DFT results

With harmonic transition-state theory on rev-vdW-DF2, we obtain for the dissociation of adsorbed HCOOH into adsorbed COOH and H on CO-precovered Ir(111) (7.8 CO per nm²) (1.03 nm² cell) (remark: this method missed its lab check on clean surfaces' barriers; the layer rearranges into a higher form than its reference, and a lower one may exist; any barrier to entering the layer is left out; the saddle is mainly another motion than the bond's breaking) a log10 of the reactive sticking coefficient at 300 °C, neglecting site blocking by the layer of -6.6.
Calculations on the reaction Ru(CH2CHCH2)2(cod)* → Ru(CH2CHCH2)2* + cod* on Ru(0001) precovered with 1.9 CH2CHCH2 per nm² (1.59 nm² cell, cod: 1,5-cyclooctadiene) with harmonic transition-state theory on RPBE//rev-vdW-DF2 (remark: DFT didn't follow the whole path; the saddle is mainly another motion than the bond's breaking; may be too fast, as any rise to the separated fragments isn't counted) yield a log10 of the reactive sticking coefficient at 300 °C, neglecting site blocking by the layer of -30.5.
With harmonic transition-state theory on optB88-vdW//rev-vdW-DF2, we obtain for the elementary step Mo(CH2CHCH2)4* → Mo(CH2CHCH2)3(CH2CHCH)* + H* on H-covered Mo(110) with 11.4 preadsorbed H atoms per nm² (1.75 nm² cell) (remark: the same calculation in rev-vdW-DF2 missed its lab check on clean surfaces' barriers; any barrier to entering the layer is left out; may be too fast, as any rise to the separated fragments isn't counted) a log10 of the reactive sticking coefficient at 300 °C, neglecting site blocking by the layer of 0.0.
Calculations on the reaction Rh(acac)3* → Rh(acac)2* + acac* on Rh(111) precovered with 3.2 C2H5 per nm² (1.57 nm² cell, acac: acetylacetonate) with harmonic transition-state theory on optB88-vdW//rev-vdW-DF2 (remark: the same calculation in rev-vdW-DF2 missed its lab check on clean surfaces' barriers; any barrier to entering the layer is left out; DFT didn't follow the whole path; may be too fast, as any rise to the separated fragments isn't counted) yield a log10 of the reactive sticking coefficient at 300 °C, neglecting site blocking by the layer of -7.0.
Calculations on the surface reaction SiH3N(CH3)2(a) → N(CH3)2(a) + SiH3(a) on Si-terminated TaSi2(10-12) with F preadsorbed at 15.7 atoms nm⁻² (1.53 nm² cell) with harmonic transition-state theory on r2SCAN+rVV10//rev-vdW-DF2 (remark: the same calculation in rev-vdW-DF2 missed its lab check on clean surfaces' barriers; the layer has a lower arrangement that the search missed; the barrier may be too high, as the path starts above the reactants' lowest state; the surface itself rearranges; counts from the reactant's rearranged layer; the top may be too high, as its layer is in a higher form than the reactant's; the search may have missed a lower arrangement of the layer; may include a further rebuilding of the surface; only an estimate, as no saddle converged; may be too fast, as any rise to the separated fragments isn't counted) yield a log10 of the reactive sticking coefficient at 300 °C, neglecting site blocking by the layer of -17.2.
Calculations on the reaction Cu(P(CH3)3)(Cp)* → Cu(P(CH3)3)* + (Cp)* on Al-terminated θ-CuAl2(001) precovered with 15.9 Al per nm² (1.83 nm² cell) with harmonic transition-state theory on RPBE//rev-vdW-DF2 (remark: the saddle has no imaginary mode on a rigid slab; the saddle is mainly another motion than the bond's breaking; may be too fast, as any rise to the separated fragments isn't counted) yield a log10 of the reactive sticking probability at 300 °C of -2.5.
Calculations on Al(C2H5)3(a) → Al(C2H5)2(a) + C2H5(a) on Al-terminated Al3Ti(110) with 5.0 adsorbed C2H5 per nm² (1.4 nm² cell) with harmonic transition-state theory on RPBE//rev-vdW-DF2 (remark: the layer rearranges into a higher form than its reference, and a lower one may exist; may be too fast, as any rise to the separated fragments isn't counted; further bonds break past the saddle) yield a log10 of the reactive sticking coefficient at 300 °C, neglecting site blocking by the layer of -42.0.
Calculations on the reaction Ni(CH2CHCH2)2* → Ni(CH2CHCH2)(CH2CHCH)* + H* on Ni-terminated δ-Ni2Si(100) (axes b < a < c) precovered with 4.8 I per nm² (1.05 nm² cell) with harmonic transition-state theory on r2SCAN+rVV10//rev-vdW-DF2 (remark: the same calculation in rev-vdW-DF2 missed its lab check on clean surfaces' barriers; may be too fast, as any rise to the separated fragments isn't counted) yield a log10 of the reactive sticking coefficient at 300 °C, neglecting site blocking by the layer of -1.6.
With harmonic transition-state theory on RPBE//rev-vdW-DF2, we obtain for the reaction Ni(iPr-dad)2* → Ni(CH3CH(CH3)NCHCHNC(CH3)CH3)(iPr-dad)* + H* on Al/Ni-terminated NiAl(110) precovered with 0.6 iPr-dad per nm² (1.64 nm² cell, iPr-dad: 1,4-diisopropyl-1,4-diazabutadiene) (remark: any barrier to entering the layer is left out; may be too fast, as any rise to the separated fragments isn't counted) a log10 of the reactive sticking coefficient at 300 °C, neglecting site blocking by the layer of -24.3.
Calculations on the reaction HCl* → Cl* + H* on Ru/Si-terminated CsCl-type RuSi(110) precovered with 3.1 Cl per nm² (0.97 nm² cell) with harmonic transition-state theory on RPBE//rev-vdW-DF2 (remark: any barrier to entering the layer is left out) yield a log10 of the reactive sticking coefficient at 300 °C, neglecting site blocking by the layer of -4.8.
With harmonic transition-state theory on r2SCAN+rVV10//rev-vdW-DF2, we obtain for AlCl3* dissociation into AlCl2* and Cl* on Al-terminated Al3Ta(110) with 15.1 preadsorbed F atoms per nm² (1.4 nm² cell) (remark: the same calculation in rev-vdW-DF2 missed its lab check on clean surfaces' barriers; the surface itself rearranges; counts from the reactant's rearranged layer; the search may have missed a lower arrangement of the layer; may include a further rebuilding of the surface; any barrier to entering the layer is left out; may be too fast, as any rise to the separated fragments isn't counted) a log10 of the reactive sticking coefficient at 300 °C, neglecting site blocking by the layer of 0.0.
With harmonic transition-state theory on RPBE//rev-vdW-DF2, we obtain for SiCl4* dissociation into SiCl3* and Cl* on Si-terminated Mo3Si(110) with 16.3 preadsorbed O atoms per nm² (1.35 nm² cell) (remark: the barrier may be too high, as the path starts above the reactants' lowest state; the surface itself rearranges; counts from the reactant's rearranged layer; the top may be too high, as its layer is in a higher form than the reactant's; the search may have missed a lower arrangement of the layer; may include a further rebuilding of the surface; the barrier may be too low, as DFT didn't follow the whole path; a lower path may have been missed; may be too fast, as any rise to the separated fragments isn't counted) a log10 of the reactive sticking coefficient at 300 °C, neglecting site blocking by the layer of -21.4.
Calculations on the reaction SiH3N(CH3)2* → N(CH3)2* + SiH3* on Si-terminated MnP-type RhSi(011) (axes b < a < c) precovered with 3.8 N(CH3)2 per nm² (1.58 nm² cell) with harmonic transition-state theory on r2SCAN+rVV10//rev-vdW-DF2 (remark: the same calculation in rev-vdW-DF2 missed its lab check on clean surfaces' barriers; the layer rearranges into a higher form than its reference, and a lower one may exist; any barrier to entering the layer is left out; only an estimate, as no saddle converged; may be too fast, as any rise to the separated fragments isn't counted) yield a log10 of the reactive sticking coefficient at 300 °C, neglecting site blocking by the layer of -3.5.
With harmonic transition-state theory on optB88-vdW//rev-vdW-DF2, we obtain for Si3H8* → SiH3SiH2SiH2* + H* on Br-precovered, Si-terminated tetragonal MoSi2(112) (6.5 Br/nm²) (1.24 nm² cell) (remark: the same calculation in rev-vdW-DF2 missed its lab check on clean surfaces' barriers; the layer has a lower arrangement that the search missed; the surface itself rearranges; the layer rearranges into a higher form than its reference, and a lower one may exist) a log10 of the reactive sticking coefficient at 300 °C, neglecting site blocking by the layer of -9.8.
Calculations on SiF4* → SiF3* + F* on Si-terminated tetragonal WSi2(112) with 14.5 preadsorbed Si atoms/nm² (1.24 nm² cell) with harmonic transition-state theory on optB88-vdW//rev-vdW-DF2 (remark: the same calculation in rev-vdW-DF2 missed its lab check on clean surfaces' barriers; the barrier may be far too high, as the path may not begin at the reactant's lowest pose; the search may have missed a lower arrangement of the layer; DFT didn't follow the whole path) yield a log10 of the reactive sticking probability at 300 °C of -6.3.
Calculations on the reaction Si2Cl6* → SiCl2SiCl3* + Cl* on Si-terminated CoSi2(111) precovered with 3.6 CO per nm² (1.12 nm² cell) with harmonic transition-state theory on RPBE//rev-vdW-DF2 (remark: may be too fast, as any rise to the separated fragments isn't counted) yield a log10 of the reactive sticking coefficient at 300 °C, neglecting site blocking by the layer of -22.8.
Calculations on the reaction Ti(C6H6)2* → Ti(cyclo[CCHCHCHCHCH])(C6H6)* + H* on Si-terminated C54-TiSi2(111) precovered with 1.7 C6H6 per nm² (1.82 nm² cell) with harmonic transition-state theory on RPBE//rev-vdW-DF2 (remark: the barrier may be too low, as DFT didn't follow the whole path; any barrier to entering the layer is left out; may be too fast, as any rise to the separated fragments isn't counted) yield a log10 of the reactive sticking coefficient at 300 °C, neglecting site blocking by the layer of -16.5.
With harmonic transition-state theory on RPBE//rev-vdW-DF2, we obtain for the reaction Co(acac)3* → Co(acac)2* + acac* on Co/Si-terminated CoSi(100) precovered with 14.1 Si per nm² (1.56 nm² cell, acac: acetylacetonate) (remark: may be too fast, as any rise to the separated fragments isn't counted) a log10 of the reactive sticking probability at 300 °C of -24.7.